- clean Ru(0001), reaction HfCl4 → HfCl3* + Cl* at a full inhibitor layer of 1-hexyne (bound by BuCCH → C6H9* + ½ H2; 6.3 per nm²), less one molecule per cell,, 1.57 nm² cell: r2SCAN+rVV10 (remark: not checked against measurements) reaction energy (from the separated reactants to the adsorbed products) 0.72 eV
- clean Mo(110), reaction MoOF4 → MoOF3* + F* at a full inhibitor layer of butanethiol (bound by BuSH → C4H9S* + ½ H2; 5.9 per nm²), 1.54 nm² cell: optB88-vdW//r2SCAN+rVV10 (remark: not checked against measurements; the inhibitors move aside, over an unknown barrier) reaction energy (from the separated reactants to the adsorbed products) -1.20 eV
- the reaction cyclo[CH(CH3)CH2CH2CH2CH2]* → cyclo[C(CH3)CH2CH2CH2CH2]* + H* on Rh(211): optB88-vdW//rev-vdW-DF2 (remark: not checked against measurements) reaction energy (each species adsorbed separately) -0.13 eV
- amorphous SiO2 film surface with an areal OH density of 4.1/nm², reaction [C4H9O3P]H* + Ru(EtCp)(dmpd) → [C4H9O3P]Ru(EtCp)* + Hdmpd (Ru(EtCp)(dmpd) = (2,4-dimethylpentadienyl)(ethylcyclopentadienyl)ruthenium) at a full inhibitor layer of butylphosphonic acid (bound by BuPO3H2 + OH* → PC4H10O3* + H2O; 3.4 per nm²), 1.45 nm² cell: ωB97M-V//r2SCAN+rVV10 (remark: not checked against measurements; one patch of a glass that a learned potential made; the slab has a lower form) reaction energy (from the separated reactants to the adsorbed products) -0.55 eV
- the reaction W(N(CH3)2)* → W* + N(CH3)2* on W(110): r2SCAN+rVV10//rev-vdW-DF2 (remark: this method puts whole depositions too far uphill) reaction energy (each species adsorbed separately) -0.18 eV
- the reaction cyclo[CH(SiI)CHCHCHCH]* → (Cp)* + SiI* on Si-terminated TaSi2(10-12): r2SCAN+rVV10//rev-vdW-DF2 (remark: not checked against measurements) reaction energy (each species adsorbed separately) -0.11 eV
- amorphous Al2O3 with 7.2 OH per nm², reaction benzaldehyde → benzaldehyde* (bound by its C and its O), 1.11 nm² cell: HSE06-D3(BJ)//r2SCAN+rVV10 (remark: not checked against measurements; one patch of a glass that a learned potential made; the product is barely a minimum; the slab has a lower form) reaction energy (from the separated reactants to the adsorbed products) -0.38 eV
- clean TiSi2(001) with the C54 structure, reaction AcOH → OAc* + H* (by O-H scission, with further changes of bonds; AcOH = acetic acid), 1.57 nm² cell: optB88-vdW//r2SCAN+rVV10 (remark: not checked against measurements; other bonds change too; the slab has a lower form) reaction energy (from the separated reactants to the adsorbed products) -2.61 eV
- CH3F* → CH3* + F* on Ir(211): RPBE//rev-vdW-DF2 (remark: not checked against measurements) reaction energy (each species adsorbed separately) -1.21 eV
- reaction acac* → CH3C(CH)O* + CH3CO* on Al/Rh-terminated RhAl(110), acac: acetylacetonate: rev-vdW-DF2 (remark: not checked against measurements) reaction energy (each species adsorbed separately) 0.08 eV
- the reaction C2* → 2 C* on Si-terminated tetragonal MoSi2(112): r2SCAN+rVV10//rev-vdW-DF2 (remark: not checked against measurements; the surface itself rearranges) reaction energy (each species adsorbed separately) 0.55 eV
- CH3CHCH* → CH2CHCH* + H* on the Si-terminated CoSi2(111) surface: RPBE//rev-vdW-DF2 (remark: not checked against measurements) reaction energy (each species adsorbed separately) 0.31 eV
- CH2CCH2* → CH2CCH* + H* on the Al-terminated RuAl(100) surface: r2SCAN+rVV10//rev-vdW-DF2 (remark: not checked against measurements) reaction energy (each species adsorbed separately) 0.34 eV
- H/Si(110), reaction H* + H* → H2(g) (recombinative desorption) at two bonded surface atoms (Si-H and Ge-H), 1.25 nm² cell: r2SCAN+rVV10 (remark: not checked against measurements; other bonds change too; the surface rearranged as it relaxed) reaction energy (to the separated products) 1.85 eV, reaction energy (to the adsorbed products, before desorption) 1.80 eV, desorption energy of the gaseous product 0.05 eV